Within r²SCAN, Mg2OsGa3 (R-3m) is found to have a crystallographic density Dx of 7.552 g/cm3, an average distance from each atom to its closest neighbor of 2.688 Å, a cell parameter a of 5.241 Å, a lattice parameter c of 12.42 Å and a mean Os-site bond distance (CN = 6) of 2.564 Å.
Within r²SCAN, Sr3Mn2O5 (Immm) is found to have a crystallographic density Dx of 5.266 g/cm3, an average distance from each atom to its closest neighbor of 2.135 Å, a cell parameter a of 3.572 Å, a unit cell dimension b of 3.900 Å, a lattice parameter c of 20.49 Å and a mean Mn-site bond distance (CN = 4) of 1.952 Å.
Within r²SCAN, Al1 C3 Hf4 (P6₃/mmc) is found to have a crystallographic density Dx of 11.12 g/cm3, an average distance from each atom to its closest neighbor of 2.347 Å, a cell parameter a of 3.281 Å, a lattice parameter c of 24.89 Å and a mean Al-site bond distance (CN = 12) of 3.143 Å.
Cl7 F1 Ge2 Pb1 (Cm) was studied in r2SCAN+rVV10, where its crystallographic density Dx equals 3.345 g/cm3, its average distance from each atom to its closest neighbor equals 2.217 Å, its cell parameter a equals 10.97 Å, its unit cell dimension b equals 8.861 Å, its lattice parameter c equals 6.401 Å and its cell angle beta (conventional cell) equals 98.54 deg.